Calculated properties

* amorphous In-Ga oxide (In:Ga = 3:1), O atom (bonded to 3 In; 2.70 Å from the defect) at an O vacancy holding one H (charge -1; as H on metal; the missing O was bonded to 4 In; nearest metals In at 1.7 Å, In at 2.3 Å, In at 2.4 Å, In at 2.7 Å and In at 3.2 Å): HSE06 on r²SCAN geometries (remark: such values missed their lab check; a learned potential made the glass; it may ionize in a larger cell; metals trap two of the electrons, and in HSE06 such forms are almost never as stable as charge +1) ¹⁷O C_Q 4.88 MHz
* amorphous gallium zinc oxide with an atomic Ga:Zn ratio of 1:1, O atom (bonded to 2 Ga and 1 Zn; 3.40 Å from the defect) at interstitial H (charge +1; as a hydroxyl; nearest metals Ga at 2.4 Å, Zn at 2.6 Å, Ga at 2.7 Å, Zn at 2.9 Å and Ga at 3.1 Å): LAK on r²SCAN geometries (remark: such values missed their lab check; a learned potential made the glass) ¹⁷O C_Q 4.99 MHz
* amorphous gallium zinc oxide with an atomic Ga:Zn ratio of 2:1, O atom (bonded to 2 Ga and 1 Zn; 3.41 Å from the defect) at interstitial H (charge +1; as a hydroxyl; nearest metals Ga at 2.3 Å, Ga at 2.6 Å, Ga at 2.7 Å, Ga at 3.1 Å and Ga at 3.3 Å): HSE06 on r²SCAN geometries (remark: such values missed their lab check; a learned potential made the glass; includes a lasting rearrangement of the glass) ¹⁷O C_Q 5.90 MHz
* amorphous In-Ga oxide (In:Ga = 1:2), O atom (bonded to 3 Ga; 3.55 Å from the defect) at interstitial H (charge -1; as a hydroxyl; nearest metals Ga at 2.4 Å, In at 2.7 Å, Ga at 2.8 Å, Ga at 3.1 Å and Ga at 3.2 Å): LAK on r²SCAN geometries (remark: such values missed their lab check; a learned potential made the glass; metals trap two of the electrons, and in HSE06 such forms are almost never as stable as charge +1; includes a lasting rearrangement of the glass) ¹⁷O C_Q 6.08 MHz
* amorphous indium gallium oxide with an atomic In:Ga ratio of 1:5, O atom (bonded to 1 In and 2 Ga at 1.84 to 2.17 Å), defect-free, quenched sample 3: r2SCAN (remark: such values missed their lab check; a learned potential made the glass) ¹⁷O C_Q 5.54 MHz, EFG asymmetry parameter η 0.33
* amorphous indium gallium oxide with an atomic In:Ga ratio of 2:1, O atom (bonded to 3 Ga at 1.92 to 2.00 Å), defect-free, quenched sample 6: HSE06 on r²SCAN geometries (remark: such values missed their lab check; a learned potential made the glass; the sign means little, as η is near 1) ¹⁷O C_Q -2.21 MHz
* amorphous indium gallium zinc oxide with an atomic ratio of In:Ga:Zn = 10:1:1, O atom (bonded to 3 In and 1 Ga; 3.26 Å from the defect) at an O vacancy (charge 0; the missing O was bonded to 4 In; nearest metals In at 1.8 Å, In at 2.0 Å, In at 2.4 Å, In at 2.7 Å and In at 3.9 Å): r2SCAN (remark: such values missed their lab check; a learned potential made the glass) ¹⁷O C_Q -2.31 MHz, EFG asymmetry parameter η 0.47
* amorphous Ga2O3 (a-Ga2O3), O atom (bonded to 3 Ga; 2.77 Å from the defect) at an O vacancy holding one H (charge +1; as H on metal; the missing O was bonded to 3 Ga; nearest metals Ga at 2.0 Å, Ga at 2.0 Å, Ga at 2.2 Å, Ga at 3.1 Å and Ga at 3.3 Å): r2SCAN (remark: such values missed their lab check; a learned potential made the glass) ¹⁷O C_Q 5.63 MHz, EFG asymmetry parameter η 0.44
* amorphous indium gallium zinc oxide with an atomic ratio of In:Ga:Zn = 2:1:3, O atom (bonded to 1 Ga and 2 Zn; 2.86 Å from the defect) at an O vacancy holding two H (charge 0; as two H on metals; the missing O was bonded to 1 Ga and 3 Zn; nearest metals Zn at 1.9 Å, Zn at 2.0 Å, Zn at 2.5 Å, Ga at 3.2 Å and Zn at 3.3 Å): r2SCAN (remark: such values missed their lab check; a learned potential made the glass) ¹⁷O C_Q 4.88 MHz, EFG asymmetry parameter η 0.39
* amorphous Ga-Zn oxide (Ga:Zn = 5:1), O atom (bonded to 2 Ga and 1 Zn; to 3 Ga and 1 Zn without the defect; 2.87 Å from the defect) at an O vacancy holding two H (charge +2; as one H on metal and a hydroxyl; the missing O was bonded to 3 Ga; nearest metals Ga at 1.6 Å, Ga at 2.6 Å, Ga at 3.0 Å, Ga at 3.3 Å and Ga at 3.3 Å): r2SCAN (remark: such values missed their lab check; a learned potential made the glass) ¹⁷O C_Q 4.66 MHz, EFG asymmetry parameter η 0.28
* amorphous In-Ga-Zn oxide (In:Ga:Zn = 2:3:1), O atom (bonded to 2 Ga and 1 Zn; to 3 Ga without the defect; 2.54 Å from the defect) at an O vacancy (charge 0; the missing O was bonded to 2 In, 1 Ga and 1 Zn; nearest metals Zn at 1.4 Å, In at 1.8 Å, In at 2.3 Å, Ga at 2.7 Å and Ga at 3.8 Å): HSE06 on r²SCAN geometries (remark: such values missed their lab check; a learned potential made the glass; the sign means little, as η is near 1) ¹⁷O C_Q 3.57 MHz
* amorphous indium gallium zinc oxide with an atomic ratio of In:Ga:Zn = 5:1:6, O atom (bonded to 1 In and 3 Zn; 3.86 Å from the defect) at an O vacancy with one H 2.7 Å away (charge -1; as H on metal; the missing O was bonded to 1 In and 3 Zn; the metals nearest to the vacant site are Zn at 1.6 Å, Zn at 1.8 Å, In at 2.0 Å, Zn at 2.2 Å and Zn at 3.1 Å): HSE06 on r²SCAN geometries (remark: such values missed their lab check; a learned potential made the glass; it may ionize in a larger cell; metals trap two of the electrons, and in HSE06 such forms are almost never as stable as charge +1) ¹⁷O C_Q 1.65 MHz
* amorphous In-Ga-Zn oxide (In:Ga:Zn = 3:2:1), O atom (bonded to 1 In and 2 Ga at 1.86 to 2.24 Å), defect-free, quenched sample 5: HSE06 on r²SCAN geometries (remark: such values missed their lab check; a learned potential made the glass) ¹⁷O C_Q 5.54 MHz
* amorphous gallium zinc oxide with an atomic Ga:Zn ratio of 1:2, O atom (bonded to 2 Ga and 2 Zn; 3.86 Å from the defect) at interstitial H (charge +1; as a hydroxyl; nearest metals Zn at 2.5 Å, Ga at 2.5 Å, Zn at 2.6 Å, Zn at 2.9 Å and Zn at 3.1 Å): LAK on r²SCAN geometries (remark: such values missed their lab check; a learned potential made the glass) ¹⁷O C_Q -3.14 MHz
* amorphous indium gallium zinc oxide with an atomic ratio of In:Ga:Zn = 1:4:1, O atom (bonded to 2 In and 1 Ga; 2.46 Å from the defect) at interstitial H (charge -1; as a hydroxyl; nearest metals Zn at 2.4 Å, Ga at 2.5 Å, Zn at 2.6 Å, Ga at 2.6 Å and In at 3.1 Å): LAK on r²SCAN geometries (remark: such values missed their lab check; a learned potential made the glass; metals trap two of the electrons, and in HSE06 such forms are almost never as stable as charge +1; includes a lasting rearrangement of the glass) ¹⁷O C_Q 4.71 MHz
* amorphous indium zinc oxide with an atomic In:Zn ratio of 1:3, O atom (bonded to 1 In and 3 Zn at 1.96 to 2.16 Å), defect-free, quenched sample 6: HSE06 on r²SCAN geometries (remark: such values missed their lab check; a learned potential made the glass) ¹⁷O C_Q 2.99 MHz
* amorphous indium gallium zinc oxide with an atomic ratio of In:Ga:Zn = 3:1:1, O atom (bonded to 1 In and 2 Ga; 2.80 Å from the defect) at interstitial H (charge +1; as a hydroxyl; nearest metals In at 2.5 Å, Ga at 2.6 Å, In at 2.7 Å, In at 2.7 Å and In at 2.7 Å): r2SCAN (remark: such values missed their lab check; a learned potential made the glass) ¹⁷O C_Q 5.11 MHz, EFG asymmetry parameter η 0.42
* amorphous Ga-Zn oxide (Ga:Zn = 1:5), O atom (bonded to 3 Zn at 1.84 to 1.92 Å), defect-free, quenched sample 4: HSE06 on r²SCAN geometries (remark: such values missed their lab check; a learned potential made the glass) ¹⁷O C_Q 3.32 MHz
* amorphous indium gallium zinc oxide with an atomic ratio of In:Ga:Zn = 4:1:1, O atom (bonded to 1 In and 2 Zn; 3.76 Å from the defect) at an O vacancy holding one H (charge +1; as H on metal; the missing O was bonded to 3 In and 1 Zn; nearest metals In at 2.2 Å, In at 2.3 Å, Zn at 2.5 Å, In at 2.6 Å and Ga at 3.3 Å): r2SCAN (remark: such values missed their lab check; a learned potential made the glass) ¹⁷O C_Q 4.75 MHz, EFG asymmetry parameter η 0.23
* amorphous In2O3 (a-In2O3), O atom (bonded to 4 In at 2.14 to 2.48 Å), defect-free, quenched sample 7: r2SCAN (remark: such values missed their lab check; a learned potential made the glass) ¹⁷O C_Q 5.37 MHz, EFG asymmetry parameter η 0.48
* amorphous In-Zn oxide (In:Zn = 1:2), O atom (bonded to 2 In and 2 Zn; 2.80 Å from the defect) at an O vacancy holding one H (charge +1; as H on metal; the missing O was bonded to 3 In and 2 Zn; nearest metals Zn at 1.9 Å, In at 2.1 Å, In at 2.5 Å, In at 2.7 Å and Zn at 2.7 Å): r2SCAN (remark: such values missed their lab check; a learned potential made the glass) ¹⁷O C_Q -2.17 MHz, EFG asymmetry parameter η 0.62
* amorphous indium gallium zinc oxide with an atomic ratio of In:Ga:Zn = 1:2:1, O atom (bonded to 1 In and 2 Ga; 3.05 Å from the defect) at an O vacancy (charge +2; the missing O was bonded to 2 In, 1 Ga and 1 Zn; nearest metals Ga at 2.1 Å, In at 2.3 Å, Zn at 2.6 Å, In at 3.1 Å and Zn at 3.3 Å): r2SCAN (remark: such values missed their lab check; a learned potential made the glass) ¹⁷O C_Q 5.67 MHz, EFG asymmetry parameter η 0.35
* amorphous indium gallium oxide with an atomic In:Ga ratio of 1:1, O atom (bonded to 2 In and 1 Ga; 3.81 Å from the defect) at interstitial H (charge -1; as H on metal; nearest metals Ga at 1.5 Å, Ga at 2.6 Å, Ga at 2.9 Å, In at 2.9 Å and Ga at 3.0 Å): LAK on r²SCAN geometries (remark: such values missed their lab check; a learned potential made the glass; usually not the lowest form at this charge; includes a lasting rearrangement of the glass) ¹⁷O C_Q -4.30 MHz
* amorphous InGaZnO4 quenched at 270 K/ps, O atom (neighbours Ga at 1.87 Å (which has 4 O), Zn at 1.97 Å (4 O), Ga at 2.05 Å (4 O), Zn at 2.12 Å (4 O); 2.38 Å from the defect) at an O vacancy with one H 2.3 Å away (charge -1; as H on metal; the missing O was bonded to 2 In and 2 Zn; the metals nearest to the vacant site are Zn at 1.6 Å, In at 1.8 Å, Zn at 1.9 Å, In at 2.3 Å and Ga at 3.4 Å): r2SCAN (remark: such values missed their lab check; a learned potential made the glass; it may ionize in a larger cell; metals trap two of the electrons, and in HSE06 such forms are almost never as stable as charge +1; the sign means little, as η is near 1) ¹⁷O C_Q 3.52 MHz, EFG asymmetry parameter η 0.94